DFT results

[r2SCAN molecular dynamics] Si(111), with one CH3 on each top Si atom, recoil ejection of Si from the surface, kick along the outward normal to the Si atom, which has 4 Si-Si bonds to the surface and lies 3.09 Å below the highest atom, 1.15 nm² cell at 0 K, one trajectory after a recoil of 16.5 eV: potential energy change ΔV at 49.76 fs along the trajectory = 10.64 eV, potential energy change ΔV at 64.76 fs along the trajectory = 12.01 eV, potential energy change ΔV at 87.26 fs along the trajectory = 13.84 eV, potential energy change ΔV at 211.76 fs along the trajectory = 11.74 eV, potential energy change ΔV at 247.76 fs along the trajectory = 11.36 eV